DFT results

| formula | symmetry | system | method | remark | result |
|---|---|---|---|---|---|
| corundum (Al$_2$O$_3$) | - | Sb dopant on an Al site (Sb$_\text{Al}$), total magnetic moment 1 μB for q = -3 and 0 μB for q = -4, metastable configuration at q = -3 | HSE06 hybrid DFT | one charge is never the lowest (negative U); an unsure charge correction | configuration coordinate displacement ΔQ for the -3/-4 transition 3.85 amu^½ Å; ΔR$_{max}$ between charge states -3 and -4 0.35 Å |
| Si(100) (2×1) reconstructed surface with every dimer atom capped by one H | - | reaction Si-H* + Mo(C6H6)2 → Si-Mo(C6H6)(C6H6·H)*, supercell area of 1.18 nm² | optB88-vdW//r2SCAN+rVV10 | not checked against measurements; a structure isn't fully relaxed | reaction energy to the adsorbed products, relative to the separated reactants -0.46 eV |
| gas-phase reaction e + CHF$_2$I → CF$_2$I + H⁺ + 2e | - | - | B2GP-PLYP-D3(BJ)//ωB97X-D3(BJ) | this method's mean absolute error is over its lab check's limit | thermodynamic threshold (T = 0 K) 17.66 eV |
| the gas-phase dissociation GeH3(NHMe) → GeH3 + NHMe | - | - | r2SCAN-D4//ωB97X-D3(BJ) | not checked against measurements | 0 K bond dissociation energy 2.99 eV |
| regular O site near the interface between amorphous InGa$_3$Zn$_2$O$_8$ and amorphous Al$_2$O$_3$ on top of it | - | 2.8 Å into the amorphous InGa3Zn2O8 from interface 2, total charge +1, reaction: O-H → H on another O, sought towards the channel's middle | HISS | one path at one site in one model; the products have a lower arrangement; not checked against measurements | activation energy of the reverse reaction 0.29 eV; ΔE = E$_{final}$ − E$_{initial}$ 0.10 eV |
| NH$_2$/NH-terminated amorphous Si$_3$N$_4$ (4.3 NH$_2$/nm², 4.3 NH/nm²) | - | reaction [C11H19O2]* + Mo(CO)6 → [C11H19O2]Mo(CO)5* + CO at a full inhibitor layer of 2,2,6,6-tetramethyl-3,5-heptanedione (enol) (bound by Hthd + NH2* → C11H19O2* + NH3; 1.7 per nm²), 10 Pa gas pressure, 1.16 nm² cell | transition-state theory on optB88-vdW//r2SCAN+rVV10 | not checked against measurements; its edge-sharing tetrahedra may be unusually reactive; one patch of a glass that a learned potential made; the slab has a lower form; with estimated vibrations | Arrhenius activation energy of the reaction from the adsorbed state at 250 °C 1.99 eV; lg(k/s⁻¹) for the reaction starting from the adsorbed state, 250 °C -6.9; log10 k$_r$ (reverse reaction, k$_r$ in s⁻¹) at 250 °C 9.3; log10 of the reactive uptake coefficient at 250 °C -18.7 |
| amorphous SiO2 with 4.1 OH per nm² | - | etch step (*O)3SiF + ClF3(g) → (*O)2SiF2 + *OClF2 (ClF3 breaking the Si-O back bond), at the Si that starts bonded to F at 1.59, O at 1.60, O at 1.61 and O at 1.63 Å, whose 1.63 Å bond breaks, 1.45 nm² cell | transition-state theory on r2SCAN+rVV10 | this method missed its lab check on barriers; a lower path may exist; one patch of a glass that a learned potential made; one site of one small amorphous model; the reference surface relaxed to a lower form; the surface is metastable, as it has a lower form | log10(r/s⁻¹) for barrier crossing per vacant site from the gas at 1 Torr and 250 °C -0.6; log10(r/s⁻¹) for barrier crossing per vacant site from the gas at 1 Torr and 600 °C 0.1; log10 of the forward rate constant (s⁻¹) at 25 °C, starting from the adsorbed reactant -1.7; log10 of the forward rate constant (s⁻¹) at 250 °C, starting from the adsorbed reactant 4.2; log10 of the forward rate constant (s⁻¹) at 600 °C, starting from the adsorbed reactant 7.4 |
| amorphous InGaZnO$_4$ (a-InGaZnO$_4$) | - | Ga atom (bonded to 4 O; 3.61 Å from the defect) at interstitial H (charge -1; as H on metal; nearest metals Zn at 1.6 Å, Zn at 1.7 Å, Zn at 3.0 Å, Ga at 3.1 Å and Zn at 3.2 Å) | r2SCAN meta-GGA | not checked against measurements; a learned potential made the glass; usually not the lowest form at this charge; without the cell's charged background, about 0.2 eV higher per unit of positive charge; with the core hole its sign may differ | initial-state chemical shift of the Ga 1s binding energy from its mean in the defect-free film -0.15 eV; initial-state contribution to the Ga 1s binding energy shift, referenced to the same atom with no defect present -0.20 eV |
| AlN | - | H interstitial (H$_\text{i}$), in the q = -1 charge state | r2SCAN meta-GGA | such values missed their lab check, which had only other elements | initial-state chemical shift of the Al 2p binding energy with respect to the defect-free host, averaged over 3 atoms located 1.7 Å from the center of the defect -0.61 eV; initial-state chemical shift of the Al 2p binding energy with respect to the defect-free host, averaged over 3 atoms located 2.6 Å from the center of the defect -0.42 eV; initial-state chemical shift of the Al 2p binding energy with respect to the defect-free host, averaged over 3 atoms located 3.6 Å from the center of the defect -0.56 eV |
| Mo$_3$Si thermal ALD with alternating MoF$_5$ and SiH$_2$Cl$_2$ pulses, MoF$_5$ first, on Si-terminated Mo$_3$Si(110) | - | doses: 10 Pa for 2 s then 100 Pa for 10 s, with 5 s purges | a mean-field microkinetic model on r2SCAN+rVV10//rev-vdW-DF2 (worse than guessing on published processes) | this model missed its lab check; growth from the precursor alone may be false; some by-products' volatility is assumed; saturation is unsure, as dense layers rebuild the surface; self-limited growth, off the film's composition; the amount may depend on the film's assumed reach; the outcome rests on a by-product's vapour pressure, which is very unsure | net growth per cycle of molybdenum at a deposition temperature of 200 °C 15 atoms/nm²; net growth per cycle of silicon at a deposition temperature of 200 °C 30 atoms/nm² |
| W(110) + (2×1)-O(3-fold hollow) at θ = 1/2 | - | reaction aniline → NHPh* + H* (by N-H scission, with the H going to the surface's O), supercell area of 1.13 nm² | r2SCAN+rVV10 | this method missed its lab check on barriers | E$_{TS}$ − E$_{IS}$, with the adsorbed state as initial state (IS) 0.92 eV; saddle-point energy relative to the isolated reactants -0.43 eV |
| gas-phase ion-pair dissociation e⁻ + NHF2 → NF2⁺ + H⁻ + e⁻ | - | - | r2SCAN-D4//ωB97X-D3(BJ) | not checked against measurements | thermodynamic threshold (T = 0 K) 13.87 eV |
| Ru | P6$_3$/mmc | Sb_Ru at the unstable stacking fault along the 1/3[1$\bar{1}$00] slip path on (0001) | r2SCAN meta-GGA | not checked against measurements; the reference site may not be converged | segregation energy at the site closest to the fault plane (negative = bound) -0.807 eV; Δγ per 1% of sites (dilute random solution estimate) -35.6 mJ/m² |
| the gas-phase reaction ZrCp2Cl2 + HF → ZrCp2FCl + HCl | - | - | ωB97M-V//PBE0-D3(BJ) | not checked against measurements | heat of reaction at 298 K (ΔH, negative if exothermic) -10.4 kJ/mol; ΔG$_{rxn}$ at 298 K and 1 bar -14 kJ/mol; ΔG$_{rxn}$ at 500 K and 1 bar -17 kJ/mol; ΔG$_{rxn}$ at 700 K and 1 bar -19 kJ/mol |
| CH$_3$O* on F-precovered Ir(111), 13.6 F nm⁻² | - | A = 1.03 nm² | optB88-vdW//rev-vdW-DF2 | the same calculation in rev-vdW-DF2 missed its lab check on clean surfaces | formation energy relative to CH$_4$(g), H$_2$O(g) and H$_2$(g) 0.69 eV; weakening of adsorption relative to the clean surface (positive if weaker) -0.38 eV |
| otherwise H-covered 4H-SiC(000-1) with bilayer steps | - | reaction PH2* → PH* + H* (decomposition of an adsorbed fragment; the group's H moves to a surface Si atom that is two bonds from its site) at two neighbouring atoms of a step's edge (Si-PH2 and bare Si), 2.62 nm² cell | r2SCAN+rVV10 | not checked against measurements | reaction energy ΔE -0.29 eV |
| C$_2$H$_4$ on Pt(111) | - | - | detailed balance with unit sticking on optB88-vdW//rev-vdW-DF2 | the same calculation in rev-vdW-DF2 missed its lab check on binding energies | log10 of the thermal desorption rate constant k$_{des}$ in s⁻¹ at 200 °C 2.1; log10 of the thermal desorption rate constant k$_{des}$ in s⁻¹ at 300 °C 4.6; log10 of the thermal desorption rate constant k$_{des}$ in s⁻¹ at 400 °C 6.4 |
| *SiBr$_2$Cl$_2$ → *SiBrCl$_2$ + *Br on Mo$_5$Si$_3$(110) (Si-terminated) | - | - | RPBE//rev-vdW-DF2 | DFT didn't follow the whole path; the reactant is unbound in this method, so this means little | activation energy from the adsorbed reactant 0.69 eV |
| Zn at the Σ3 (111)[1-10] symmetric tilt grain boundary in bcc Mo | - | substituting on the most compressed Mo site, one solute atom per 0.69 nm² | r2SCAN meta-GGA | this method missed its lab check | segregation energy from substitutional solution in bulk molybdenum (negative when the solute is bound) -0.61 eV |
| tetragonal (P42/nmc) ZrO2 with Sc on 3.12% of the cation sites and V on 3.12% of the cation sites | - | stress-free, one quasi-random Zr30ScVO64 cell | DFT-LDA | not checked against measurements | average ion-clamped dielectric constant ε$_∞$ 5.65 |
| H interstitial in 2:1:2 (In:Ga:Zn) amorphous In-Ga-Zn oxide | - | q = -1, O–H group with O–Zn = 2.13, 2.21 Å, O–In = 2.21 Å, H···O = 2.69 Å to the next O | r2SCAN meta-GGA | a learned potential made the glass; this method's wavenumbers just missed their lab check | harmonic O-H stretching frequency 3764 cm-1; r(O–H) 0.965 Å; QTAIM charge of H 0.56 e |
| a-InGaO (In:Ga = 1:1) | - | O atom (bonded to 3 In; 3.05 Å from the defect) at an O vacancy holding two H (charge +2; as one H on metal and a hydroxyl; the missing O was bonded to 1 In and 2 Ga; nearest metals Ga at 1.8 Å, Ga at 1.9 Å, In at 2.4 Å, Ga at 3.4 Å and In at 3.8 Å) | r2SCAN meta-GGA | such values missed their lab check; a learned potential made the glass; the sign means little, as η is near 1 | ¹⁷O quadrupole coupling constant (C_Q) 3.62 MHz; quadrupolar asymmetry parameter η$_Q$ 0.90 |
| beta-Ga2O3 | C2/m | interstitial Ga, in its lowest form at each charge | r2SCAN meta-GGA | not checked against measurements | lowest eigenvalue of the elastic dipole tensor in charge state +1, with the Fermi level at the VBM (positive for lattice expansion) 19.1 eV; elastic dipole P$_{mid}$ (intermediate eigenvalue, positive for outward expansion of the crystal), charge +1, E$_F$ = VBM 21.5 eV; P$_{max}$(q = +1, E$_F$ = E$_{VBM}$), largest eigenvalue of the elastic dipole tensor (positive = expansion) 25.3 eV |
| m-HfO$_2$ | - | vacancy–Nb complex (V$_\text{O}$–Nb$_\text{Hf}$), 4-fold Hf-coordinated O site, mean distance 2.20 Å, total magnetic moment 1 μB for q = -2 and 2 μB for q = -3, metastable configuration for q = -3 | DD-r2SCAN | such values missed their lab check | vertical defect-to-conduction-band transition energy, initial charge -3 1.18 eV |
| tetragonal (P42/nmc) HfO2 with Y on 12.5% of the cation sites, Si on 6.25% of the cation sites and compensating vacancies on 3.12% of the O sites | - | stress-free, one quasi-random Hf26Y4Si2O62 cell | HSE06 on r2SCAN+rVV10 geometries | not checked against measurements | calculated energy gap (counting any defect levels) 6.04 eV |
| the gas-phase dissociation ZrCpF3⁻ → ZrF3⁻ + Cp | - | - | ωB97M-V//ωB97X-D3(BJ) | not checked against measurements | reaction energy for dissociation at 0 K 3.37 eV |
| gas-phase reaction GaCl2(StBu) → GaCl2 + StBu | - | - | r2SCAN-D4//PBE0-D3(BJ) | not checked against measurements | DH_298 (bond dissociation enthalpy) 313.0 kJ/mol |
| cleavage of adsorbed Ti(CH$_3$)Cl$_3$ into adsorbed Ti(CH$_3$)Cl$_2$ and one Cl adatom on the Si-terminated (021) face of TiSi$_2$ in the C49 structure (lattice constants ordered a < c < b) | - | - | rev-vdW-DF2 | DFT didn't follow the whole path | TS Ti···Cl distance (bond cleavage) 2.25 Å; modulus of the imaginary harmonic frequency of the transition structure on a rigid slab 18 cm-1; q$_{ads}$(TS), net Bader charge -0.19 e; E$_{ZPE}$(TS) − E$_{ZPE}$(IS) -0.01 eV |
| a-InGaZnO (In:Ga:Zn = 10:1:1) | - | O atom (bonded to 3 In and 1 Zn; 3.40 Å from the defect) at an O vacancy (charge +2; the missing O was bonded to 3 In; nearest metals In at 2.1 Å, In at 2.3 Å, In at 2.5 Å, In at 2.9 Å and In at 3.4 Å) | HSE06 on r2SCAN geometries | such values missed their lab check; a learned potential made the glass | ¹⁷O quadrupole coupling constant (C_Q) -2.97 MHz |
| a-InGaZnO (In:Ga:Zn = 1:1:2) | - | Zn atom (neighbours O at 1.88, 1.90 and 1.99 Å; nearest metal Zn at 2.75 Å; 2.03 Å from the defect) at an O vacancy (charge +1; the missing O was bonded to 2 In and 2 Zn; nearest metals In at 2.0 Å, Zn at 2.0 Å, In at 2.5 Å, Zn at 2.6 Å and Zn at 3.5 Å) | LAK on r2SCAN geometries | not checked against measurements; a learned potential made the glass; the isotropic part lacks core polarization; this form is never the stable one in HSE06 | isotropic ⁶⁷Zn hyperfine coupling constant -21.6 MHz; zinc-67 principal hyperfine parameter A of smallest magnitude -12.3 MHz; intermediate-magnitude principal component of the zinc-67 hyperfine interaction -23.4 MHz; zinc-67 principal hyperfine parameter A of largest magnitude -29.1 MHz |
| atomic H adsorbed on Rh(111) precovered with 2.5 acac per nm² | - | 1.57 nm² cell, acac: acetylacetonate | r2SCAN+rVV10//rev-vdW-DF2 | the same calculation in rev-vdW-DF2 missed its lab check on clean surfaces; the slab's lower magnetic state isn't used; the clean surface's cell may differ in width | weakening of adsorption relative to the clean surface (positive if weaker) 0.27 eV |
| amorphous In-Ga-Zn oxide (In:Ga:Zn = 4:2:3) | - | In atom (with a share of the trapped electrons; neighbours O at 2.11, 2.18, 2.35, 2.42 and 2.43 Å; nearest metal Ga at 2.90 Å; 1.76 Å from the defect) at an O vacancy (charge 0; the missing O was bonded to 2 In and 1 Ga; nearest metals Ga at 1.6 Å, In at 1.8 Å, In at 1.9 Å, In at 3.1 Å and Ga at 3.3 Å) | r2SCAN meta-GGA | a learned potential made the glass | change in atomic-sphere s occupancy Δn$_s$ (same atom, with the defect minus without) 0.09 |